Calculated properties

compound	system	method	remark	result
a free-standing (-111) film of 2 cation layers cut from monoclinic (P21/c) HfO2	with 4 × (O replaced by 2 F) on each face per 44 Å² cell	one-shot HSE06 on r2SCAN+rVV10 orbitals and geometries	this method missed its lab check; it may have no barrier to the lower form; only metastable; the k-mesh can miss a band edge	ionization energy from the bulk VBM averaged over both surfaces 10.83 eV
freestanding (111)-oriented ZrO₂ thin film 5 cation layers thick, cut from the ferroelectric orthorhombic Pca2_1 phase	bulk P ∥ c, clean slab	one-shot HSE06 on r2SCAN+rVV10 orbitals and geometries	not checked against measurements; the k-mesh can miss a band edge	ionisation energy E_I on the P+ side 6.47 eV; ionisation energy at the polarisation's negative face 7.91 eV; electron affinity of the positive polar surface 2.38 eV; electron affinity E_vac − E_C on the side with negative bound polarization charge 3.81 eV; calculated VBM–CBM gap (counting any surface states) 4.10 eV
freestanding (001)-oriented monoclinic Hf₀.₅Zr₀.₅O₂ (P21/c) thin film with a thickness of 4 cation layers	alternately stacked hafnium and zirconium planes, uncoated	HSE06 on r2SCAN+rVV10 geometries	this method missed its lab check; the k-mesh can miss a band edge	bulk-referenced ionization potential on the side with the higher vacuum level 8.46 eV; ionisation energy I from bulk E_v at the face with lower E_vac 8.41 eV